Simulation summary

TiAl7 in C2/m, no. 12, Ta-on-Ti substitution (Ta_Ti), 1 in 9
functional: DFT-r2SCAN
ΔE_sub: 0.21 eV

In4Ga4SSe7 in Cm, no. 8, Sn-on-Ga substitution (Sn_Ga) (site 1 of 4), 1 in 8
functional: DFT-r2SCAN
remark: doubtful: it includes the strain energy of another functional's geometry
ΔE_sub: 1.51 eV